Compound; Symmetry; Functional; Result
ScNi4Zn; F-43m, #216; DFT-r2SCAN; "imaginary part of the interband dielectric function at 0.5 eV 79; imaginary part of the interband dielectric function at 0.75 eV 76; imaginary part of the interband dielectric function at 1 eV 44; imaginary part of the interband dielectric function at 1.25 eV 44; imaginary part of the interband dielectric function at 1.5 eV 37; imaginary part of the interband dielectric function at 2 eV 15"
Eu2Co3O8; C2/m, #12; DFT-HSE06; theoretical band gap 2.22 eV